DFT results

## amorphous SiO$_2$ with a surface OH density of 4.1 nm⁻², Mo atom (in a molecule with no bond to the surface; bonded to 6 C) of intact adsorbed Mo(CO)6, coverage 0.69 per nm²
HSE06 ΔSCF on r2SCAN+rVV10 geometries results
remark: its lab check passed, but had no case like this; one small patch, and a learned potential made the glass; the surface is metastable, as it has a lower form; its calibration, in a metal, may not carry over; less sure for a transition metal in a compound
core-level Mo 3d5/2 binding energy (from the vacuum level of the adsorbate-free surface, calibrated to one measured line): 234.34 eV

## β-Si$_3$N$_4$(0001) surface terminated with 6.0 NH$_2$ and 6.0 NH per nm², band of the antisymmetric Si-N stretch of N bonded to Hf and two Si (one mode per cell) at the reacting site before the step N-HfCl3* + NH3 → N-HfCl2(NH2)* + HCl (earlier: HfCl4 binds at N-H and loses Cl as HCl), 1.5 nm² cell
DFT (PBEsol) results
remark: not checked against measurements; rough, from few k-points
infrared intensity (per cell, summed over both in-plane directions): 720 km/mol

## W_Ru in Ru(0001) (site depth 4.2 Å)
r2SCAN+rVV10 on rescaled rev-vdW-DF2 geometries results
remark: the same calculation in rev-vdW-DF2 missed its lab check on pure metals
substitution energy (W taken from solid W, Ru returned to solid Ru): -0.15 eV

## amorphous In-Ga-Zn oxide (In:Ga:Zn = 4:2:3), O atom (bonded to 4 In at 2.10 to 2.32 Å), defect-free, quenched sample 1
r2SCAN with semicore states results
remark: such values missed their lab check; a learned potential made the glass; the sign means little, as η is near 1
quadrupole coupling C_Q of ¹⁷O: -1.95 MHz

## clean Mo(110), reaction [C4H10O3P]* + Ru(tmm)(CO)3 → [C4H10O3P]Ru(tmm)(CO)2* + CO (Ru(tmm)(CO)3 = tricarbonyl(trimethylenemethane)ruthenium) at a full inhibitor layer of butylphosphonic acid (bound by BuPO3H2 → PC4H10O3* + ½ H2; 5.9 per nm²), less one molecule per cell,, 1.54 nm² cell, gas at 10 Pa
transition-state theory on r2SCAN+rVV10 results
remark: not checked against measurements; from a constrained structure, not a true saddle; the final products' energy is unknown; the reference layer relaxed to a lower form; with estimated vibrations
log10 of the net rate per site in s⁻¹, ignoring competing reactions (150 °C): -59.4
log10 of the net rate per site in s⁻¹, ignoring competing reactions (250 °C): -48.6
log10 of the net rate per site in s⁻¹, ignoring competing reactions (350 °C): -41.2

## bare W(110) versus amorphous SiO2 with 4.1 OH per nm², initial uptake of (cyclopentadienyl)tris(dimethylamido)hafnium after the inhibitor benzaldehyde (100 Pa; a layer with a one-molecule gap in each cell wherever it stays), precursor at 10 Pa
transition-state theory on optB88-vdW//r2SCAN+rVV10 (no better than guessing on published processes) results
remark: r2SCAN+rVV10 missed its lab check on sticking probabilities; first steps on ideal surfaces, not a film's selectivity; one patch of a glass that a learned potential made; the slab has a lower form; this approach missed its lab check on selectivity; uptake on W(110) may be too high
log10 of the uptake rate on W(110) over that on SiO2 (150 °C): 0.0
log10 of the uptake rate on W(110) over that on SiO2 (250 °C): 0.0
log10 of the uptake rate on W(110) over that on SiO2 (350 °C): 0.0

## one Mn atom on free-standing pristine graphene, at 4% biaxial tension
RPBE on r2SCAN+rVV10 geometries results
remark: the same calculation in r2SCAN+rVV10 missed its lab check; may not be converged
binding energy (at its deepest site, against the free atom, positive if bound): 0.06 eV
energy relative to the free atom (at the transition state for passing through): 5.79 eV

## organosilicate glass (SiCOH) with two methyl groups to three Si (modelled as Si27C18O45H54), reaction Si-CH3 + HBr → Si-Br + CH4 of one molecule with one Si-CH3 bond, at one 1.85 Å bond picked as typical, with the attacked Si bonded to 3 O and 1 C, and the leaving C to 3 H and 1 Si at angles of 108°, 112° and 113° to the bond
r2SCAN on r2SCAN+rVV10 geometries results
remark: barely checked against measurements; the glass is a bond-switching model; probably about 0.2 eV too low, to judge by coupled cluster on molecules; a higher saddle may lie on the way
transition-state energy (relative to the free gas and the empty glass): 1.70 eV
activation barrier (from the molecule's lowest state beside the bond): 1.78 eV

## OH-terminated amorphous Al$_2$O$_3$ (7.2 OH nm⁻²), reaction [C2H3O2]* + Mo(CO)6 → [C2H3O2]Mo(CO)5* + CO at a full inhibitor layer of acetic acid (bound by AcOH + OH* → C2H3O2* + H2O; 5.4 per nm²), less one molecule per cell,, 1.11 nm² cell, gas at 10 Pa
transition-state theory on rev-vdW-DF2//r2SCAN+rVV10 results
remark: not checked against measurements; one patch of a glass that a learned potential made; the reference layer relaxed to a lower form; the slab has a lower form; with estimated vibrations
log10 of the net rate per site in s⁻¹, ignoring competing reactions (150 °C): -9.4
log10 of the net rate per site in s⁻¹, ignoring competing reactions (250 °C): -7.6
log10 of the net rate per site in s⁻¹, ignoring competing reactions (350 °C): -6.4

## amorphous indium gallium zinc oxide with an atomic ratio of In:Ga:Zn = 10:1:1, O atom (bonded to 3 In; 3.72 Å from the defect) at an O vacancy (charge +2; the missing O was bonded to 3 In; nearest metals In at 1.7 Å, In at 2.3 Å, In at 2.4 Å, In at 3.1 Å and In at 3.3 Å)
r2SCAN meta-GGA results
remark: not checked against measurements; a learned potential made the glass; includes a lasting rearrangement of the glass; without the cell's charged background, about 0.2 eV higher per unit of positive charge; with the core hole its sign may differ
initial-state O 1s binding-energy shift (relative to its element's mean in the defect-free film): -0.41 eV
initial-state O 1s binding-energy shift (relative to the same atom without the defect): -0.04 eV

## Y silicate Y-O scission by H$_2$O$_2$(aq) (cluster model Y(OH)$_2$(H$_2$O)-OSi(OH)$_3$, no O-O scission), 3 further explicit waters, etchant at 1 mol/L, an alternative to the lowest path found, a path on which the metal first binds the new group
LC-ωPBE-D3(BJ)/SMD//B3LYP-D4 results
remark: this method missed its lab check; the metal has fewer neighbors than in many solids, so may react far more easily than its film; the metal may hold too few waters; ωB97M-V's barriers on metals are below measured ones; forms with a further bridge, which can be much lower, were left out
Gibbs energy barrier at 25 °C (largest rise from the reactants or any minimum reached first): 51.4 kJ/mol

## gaseous IrCp(PMe3)⁺, doublet, cation of: (cyclopentadienyl)(trimethylphosphine)iridium
ωB97X-D3(BJ) results
Hirshfeld charge on the Ir atom: 0.21 e
Hirshfeld charge on the cyclopentadienyl ligand: 0.32 e
Hirshfeld charge on the trimethylphosphine ligand: 0.47 e
Hirshfeld spin population on the Ir atom: 0.67
Hirshfeld spin population on the cyclopentadienyl ligand: 0.25
Hirshfeld spin population on the trimethylphosphine ligand: 0.08

## Si(100)-2×1:Cl, with a single Cl on every dimer atom, reaction PH2(tBu) → PH(tBu)* + H* (opening one of the surface's Si-Si bonds; PH2(tBu) = (tert-butyl)phosphine), 1.18 nm² cell
optB88-vdW//r2SCAN+rVV10 results
remark: r2SCAN+rVV10 missed its lab check on barriers
activation barrier (from the adsorbed state): 1.40 eV
transition-state energy (relative to the separated reactants): 1.01 eV

## amorphous ternary oxide containing indium and gallium in a mole ratio of 1 to 1, 15 O atoms (those within 4 Å of the defect) at an O vacancy holding two H (charge 0; as two H on metals; the missing O was bonded to 1 In and 2 Ga; nearest metals Ga at 1.8 Å, In at 2.1 Å, Ga at 2.9 Å, Ga at 3.0 Å and Ga at 3.3 Å)
r2SCAN meta-GGA results
remark: not checked against measurements; a learned potential made the glass; includes a lasting rearrangement of the glass
mean initial-state O 1s binding-energy shift (relative to the same atoms without the defect): -0.11 eV

## low-density non-crystalline InGaZnO$_4$ (mass density 4.75 g/cm³), O atom (bonded to 1 In, 1 Ga and 1 Zn; 3.05 Å from the defect) at interstitial H (charge -1; as H on metal; nearest metals Zn at 1.6 Å, In at 2.5 Å, Zn at 2.7 Å, Zn at 3.0 Å and In at 3.1 Å)
LAK on r2SCAN geometries results
remark: such values missed their lab check; a learned potential made the glass; usually not the lowest form at this charge; includes a lasting rearrangement of the glass
quadrupole coupling C_Q of ¹⁷O: 4.06 MHz

## dangling bond of Ge3≡Ge• type near the Ge(001)/HfO$_2$ interface, 0.4 Å into the Ge from interface 1, the upper (001) face of Ge against HfO2
HISS results
remark: one site in one model; the same calculation in HSE06 failed its lab check on Si and SiC
transition level above valence band of Ge (0/-1): 0.35 eV